Crystal  Symmetry  Case  Theory  Remark  Result
CuAu-ordered Ga0.5Al0.5As  No. 115  Gd replacing Ga (Gd_Ga), ordered phase of the alloy  r²SCAN  -  Bader charge on Gd for defect charge state q = 0 1.67 e
TiO2 crystallized in the anatase phase  -  (100)-oriented film under +2% biaxial strain, space group Imma  G0W0@PBEsol on r2SCAN+rVV10 geometries  not checked against measurements  calculated Eg 3.9 eV
4H-SiC (P63mc) with In on 2.08% of the C sites (1.0×10²¹ cm⁻³)  -  periodic array of neutral dopants, site beside 4 Si (hexagonal), at the undoped r2SCAN lattice, site symmetry 3m, no spin-orbit coupling  LAK on r2SCAN geometries  not checked against measurements; another form is close in energy, and other methods may prefer it  calculated mean energy of the lowest minority-spin impurity band in the gap (above the valence band edge) 1.41 eV; calculated bottom of the lowest minority-spin impurity band in the gap (above the valence band edge) 1.36 eV; calculated top of the lowest minority-spin impurity band in the gap (above the valence band edge) 1.43 eV; degree of occupation of the lowest minority-spin impurity band in the forbidden gap 100 %; share on In of the lowest minority-spin impurity band in the gap 31 %; fraction of the lowest minority-spin in-gap impurity band localized on the neighbors of In 27 %
gaseous SiCl4(NHMe2)⁻  -  doublet, anion of: tetrachloro(dimethylamine)silicon  ωB97X-D3(BJ)  -  zero point energy (ZPE) 2.753 eV
O-vacancy defect in an a-Ga-Zn-O film composition of Ga:Zn = 2:1 (atomic)  -  168-atom supercell, sample 4, EF at the CBM, referenced to ½O2  HSE06 (relaxed in HSE06)  a learned potential made the glass; not checked against measurements  combined formation (lowest) and long-range migration energy, E_f + Eb, in the +2 charge state 5.03 eV
amorphous Si3N4 surface with 4.3 NH2 and 4.3 NH groups per nm²  -  O atom (in C6MoO6; bonded to C, and to Si of the surface) of reacted Mo(CO)6 (turned into C6H2MoNO6 (with NH2 from the slab, on Si)), adsorbed at an areal density of 0.86/nm²  HSE06 ΔSCF on r2SCAN+rVV10 geometries  its lab check passed, but had no case like this; one small patch, and a learned potential made the glass; the surface is metastable, as it has a lower form; other products may be lower  O 1s BE (vs. E_vac of the adsorbate-free surface, one-point calibration to experiment) 536.54 eV
Si4O5N2 in the amorphous state  -  one NH3 molecule, at one supercell's bottleneck, ringed by 8 Si, 4 N and 4 O atoms and centred 1.95 Å from the nearest atom of the empty host, with a closest H–O contact of 2.32 Å  r2SCAN on r2SCAN+rVV10 geometries  not checked against measurements; a learned potential made the glass  permeation energy barrier ΔE_perm (top of the easiest pathway through the glass, with the free gas as zero) 0.87 eV; bottleneck energy of the easiest diffusion path through the glass, relative to the most stable site 2.61 eV
gas-phase reaction Te(OiPr)2 → Te(OiPr) + OiPr  -  -  a collision-limit estimate on ωB97M-V//PBE0-D3(BJ)  not checked against measurements  log10 of the upper-bound first-order rate constant (s⁻¹) in the high-pressure limit at 200 °C -6.1; log10 of the upper-bound first-order rate constant (s⁻¹) in the high-pressure limit at 300 °C -1.5; log10 of the upper-bound first-order rate constant (s⁻¹) in the high-pressure limit at 400 °C 1.8